Simulation summary

DFT-HSE06 predicts that SnW3Se5Te3 [P3m1, no. 156] (on the lattice of VW3Se5Te3) has a theoretical band gap E_g of 0.00 eV.
DFT-r2SCAN gives AgAsSe [P21/m, no. 11] an atomic volume of 21.5 A^3/atom.